Calculated properties

Q: What does DFT (PBEsol) give for Li2SiSe2S (space group Cmc21)?
A: The formation energy is -0.92 eV/atom.